Calculated properties

formula & space group & case & theory & remark & result \\
\hline
Cu2SrSb2 & P4/nmm, tetragonal & - & PBEsol & - & density of states within about 0.2 eV of the Fermi level 0.314 states/eV per atom \\
CuAuSb & Pmm2, orthorhombic & (010) surface, 6.3 Å slab & PBEsol & - & density of states within about 0.2 eV of the Fermi level 0.454 states/eV per atom \\
ordered NiGe0.5Si0.5 & P21/m, monoclinic & (010) surface, 3.4 Å slab & PBEsol & - & density of states within about 0.2 eV of the Fermi level 0.648 states/eV per atom \\
TaSTe & R3m, rhombohedral & - & r²SCAN+D3(BJ) & - & density of states within about 0.2 eV of the Fermi level 0.851 states/eV per atom; mean Fermi velocity 2.448 10⁵ m/s \\
molybdenum mononitride & P63/mmc, hexagonal & (10-10) surface, 12.4 Å slab & PBEsol & - & density of states within about 0.2 eV of the Fermi level 0.532 states/eV per atom \\
V2Cl & C222, orthorhombic & (001) surface, 23.0 Å slab & LDA & - & density of states within about 0.2 eV of the Fermi level 1.371 states/eV per atom \\
PdTeSe & P3m1, trigonal & (11-20) surface, 5.9 Å slab & r²SCAN+rVV10 & - & density of states within about 0.2 eV of the Fermi level 0.302 states/eV per atom \\
indium monobismuthide & P4/nmm, tetragonal & - & WC & doubtful & density of states within about 0.2 eV of the Fermi level 0.294 states/eV per atom \\
NiMnS2 & R-3m, rhombohedral & (10-10) surface, 4.8 Å slab & LDA & - & density of states within about 0.2 eV of the Fermi level 0.725 states/eV per atom; spin polarisation near the Fermi level -2.08 %; largest spin moment on one atom 2.898 μB \\
osbornite (titanium(III) nitride) & - & (110) surface, 10.5 Å slab & LDA & - & density of states within about 0.2 eV of the Fermi level 0.466 states/eV per atom \\
Pd3Ir & P21/m, monoclinic & - & PW91 & - & density of states within about 0.2 eV of the Fermi level 1.546 states/eV per atom \\
Au & Im-3m & (001) surface, 11.6 Å film & PBE & - & density of states within about 0.2 eV of the Fermi level 0.289 states/eV per atom \\
Cu3Sn & Pmmn & (100) surface, 8.7 Å film & LDA & - & density of states within about 0.2 eV of the Fermi level 0.339 states/eV per atom \\
InAuTe2 & R3m, rhombohedral & - & PBE & - & density of states within about 0.2 eV of the Fermi level 0.228 states/eV per atom; mean Fermi velocity 4.326 10⁵ m/s \\
B19 AuTi & - & (110) surface, 4.9 Å slab & r2SCAN & - & density of states within about 0.2 eV of the Fermi level 0.952 states/eV per atom; spin polarisation near the Fermi level 19.71 %; largest spin moment on one atom 0.895 μB \\
RuMoRbAs2 & I-4m2, tetragonal & (100) surface, 3.9 Å slab & PBE & - & density of states within about 0.2 eV of the Fermi level 1.000 states/eV per atom \\
LaB5P & P4mm, tetragonal & (110) surface, 5.9 Å slab & PBE & - & density of states within about 0.2 eV of the Fermi level 0.351 states/eV per atom \\
L12 Ir3Ta & - & (111) surface, 6.8 Å slab & optB88-vdW & - & density of states within about 0.2 eV of the Fermi level 0.830 states/eV per atom \\
orthorhombic CuS & Cmcm & (001) surface, 13.7 Å film & PBE & - & density of states within about 0.2 eV of the Fermi level 0.232 states/eV per atom \\
Ni2Fe & Pmmm, orthorhombic & - & LDA & - & density of states within about 0.2 eV of the Fermi level 1.048 states/eV per atom; spin polarisation near the Fermi level -61.56 %; largest spin moment on one atom 2.599 μB \\
iron dichloride & P42/mnm, tetragonal & (100) surface, 14.9 Å slab & PW91 & not the ground state & density of states within about 0.2 eV of the Fermi level 1.062 states/eV per atom; spin polarisation near the Fermi level -100 %; largest spin moment on one atom 3.521 μB \\
NiCoSi4 & R-3m, rhombohedral & (11-20) surface, 5.7 Å slab & PBE & - & density of states within about 0.2 eV of the Fermi level 0.588 states/eV per atom \\
Zr2HfN3 & I4/mmm, tetragonal & (001) surface, 13.7 Å slab & r2SCAN & - & density of states within about 0.2 eV of the Fermi level 0.325 states/eV per atom \\
AgW3Ta & Cm, monoclinic & (010) surface, 9.1 Å slab & PBEsol & - & density of states within about 0.2 eV of the Fermi level 0.809 states/eV per atom \\